DFT results

PBEsol+DMFT gives NbTaSi₂C₄ in P3m1 (-2.4% strain applied along the [112̄0] axis) a long-time d-shell moment in the paramagnet (maximum over sites) of 0.057 μB, a maximum equal-time d-shell moment of 1.630 μB and a ratio of the quasiparticle effective mass to the band mass of 1.029. DFT (r2SCAN) predicts that In₅GaP₅As in P3m1 (+1% biaxial strain parallel to (112̄0)) has a cell parameter a of 4.172 Å, a c of 20.56 Å, a calculated density of 4.719 g/cm^3, a mean distance to the closest neighbouring atom of 2.524 Å, a minimum first-shell distance around As of 2.597 Å and a distance from As to its farthest first-shell neighbor of 2.648 Å. DFT (PBEsol) predicts that Na2Li2Zn2Se3S in Cm has a volume of 19.9 Å3/atom. LAK gives CoSn in P63/mmc a volume of 17.6 Å3/atom. SevenNet-l3i5 (machine-learned potential) gives Sc2OS in R-3m a ΔH_f of -2.38 eV atom⁻¹. DFT (PBEsol) predicts that Nb₃Cu₂ in I4/mmm has a DOS within ~0.2 eV of E_F of 0.615 states/eV per atom, an arithmetic mean of the Voigt and Reuss shear moduli of 62.68 GPa, a Young's modulus E in the Hill approximation of 168.2 GPa, an elastic tensor component C11 of 245.1 GPa, an elastic tensor component C12 of 154.6 GPa and an elastic tensor component C13 of 124.8 GPa. DFT (r2SCAN) predicts that LaCuSb in P6₃/mmc has an out-of-plane (c-axis) ρλ product of 22.18 10⁻¹⁶ Ω m². Stillinger-Weber (force field) gives CdHg3Te4 in I-42m (at 1 GPa) a lowest ω_opt(Γ) (< 0 if imaginary) of 56.44 1/cm. DFT (PBEsol) predicts that Mg₂Zn₂STe₃ in Pm has a calculated energy band gap of 0.53 eV. PBEsol+SOC predicts that Fe₂Pt in Fd3̄m has a magnetic moment per atom of 1.64 μ_B/atom. MACE-MPA-0 (machine-learned potential) predicts that L12 Ni₃Al (+0.8% biaxial strain parallel to (001)) has an E(ε) − E(0) of 0.630 meV per atom and an average in-plane stress (tensile positive) of 1.095 GPa. hybrid DFT (HSE06) predicts that La₃CuAl₃Si₂ in P6̄2m has a DOS within ~0.2 eV of E_F of 0.428 states/eV per atom. PET-MAD-S 1.6+D3(BJ) (machine-learned potential) gives Hg₄SSe₂Te in I4̄2m a bulk modulus B of 49 GPa. vdW-DF-cx predicts that AcAgOTe in P4/nmm has a calculated energy band gap of 1.34 eV. DFT (r2SCAN) predicts that Ba₃MgO in Pm3̄m has a DOS within ~0.2 eV of E_F of 0.899 states/eV per atom, a Drude ħω_p (rms average over x, y and z) of 3.165 eV and a direction-averaged ρλ of 21.26 10⁻¹⁶ Ω m². Measurements on HfS2 (P-3m1) find a bulk modulus of 31.9 GPa. DFT (r2SCAN) predicts that HfS₂ in Fd3̄m has a bulk modulus B of 49 GPa. TASK gives CdHg2MnS4 in Cm (remark: not the ground state) a maximum local spin moment of 4.526 μB. hybrid DFT (HSE06) gives Lu3CuO6 in P-1 (+1% uniaxial strain along [100]) (remark: without LO-TO splitting) a highest optical phonon frequency at Γ of 655 1/cm. DFT (LDA) gives CsK₂I₃ in P3̄m1 a ΔH_f of -2.03 eV atom⁻¹. optB88-vdW gives Cu₃Ag₃Al₂ in P6̄2m a DOS within ~0.2 eV of E_F of 0.225 states/eV per atom. DFT (PBEsol) predicts that Ti₂IrB₂ in P4/mbm has a volume of 10.9 Å3/atom. GFN1-xTB (tight binding) predicts that graphite (C) in P63/mmc has a lowest ω_opt(Γ) (< 0 if imaginary) of 22.15 1/cm. hybrid DFT (HSE06) predicts that Ta₃Ir₄Cu in Pmmm has a ΔH_f of -0.56 eV atom⁻¹. When LaSi2 (I41/amd) is measured, a = 4.272, c = 13.72 Å (ThSi2 type) and the density is 5 g/cm³ (tetragonal, ThSi2 type). DFT (r2SCAN) predicts that alpha-ThSi2-type LaSi2 in I41/amd has a cell parameter a of 4.388 Å, a c of 13.63 Å, a calculated density of 4.938 g/cm^3 and a mean distance to the closest neighbouring atom of 2.602 Å.